formula, symmetry, functional, lowest optical phonon frequency at Γ (imaginary shown as negative) [1/cm]
Cd3SSeTe, P3m1, SevenNet-0 (machine-learned potential), 29.07